DFT results

According to optB88-vdW, 2H-silicon carbide (P6_3mc) has a median of the energy distribution of optical transitions of 7.395 eV.